Task: estimate the PBE+D3(BJ) result for LiAlSn2P4 [I-4].
Answer: electron effective mass m* 0.24 mₑ

Q: What does non-SCC DFTB+LJ (tight binding) give for a sheet of MoS2 (-2.4% biaxial strain in its plane)?
A: The electron effective mass m* is 0.65 mₑ.

Task: estimate the PBE result for Sn3PO4F3 [No. 146].
Answer: electron effective mass m* 0.87 mₑ

Q: What does PBEsol give for CdBeSSe [No. 160]?
A: The electron effective mass m* is 0.18 mₑ.

Task: estimate the PBEsol result for Mg5CdO6 (magnesium cadmium oxide) [No. 65] (under 5 GPa).
Answer: electron effective mass m* 0.30 mₑ

Q: What does r²SCAN give for CsCl-type cesium bromide (under 3 GPa)?
A: The electron effective mass m* is 0.49 mₑ.

Task: estimate the TASK result for InF3 (indium fluoride) [No. 221].
Answer: electron effective mass m* 0.47 mₑ

Task: estimate the PBEsol result for Be2ZnCdO4 (beryllium zinc cadmium oxide) [No. 6].
Answer: electron effective mass m* 0.31 mₑ